Computed values

1. Al3GaInAs5(010) (Cm), 6.1 Å slab: DFT (PBEsol) calculated minimum direct energy gap 0.612 eV
2. TaHfSe3Te (P3m1), neutral Ta-on-Hf antisite, 24-atom supercell: BEEF-vdW near-Fermi-level density of states (DOS, window half-width ≈ 0.4 eV) 0.450 states/eV per atom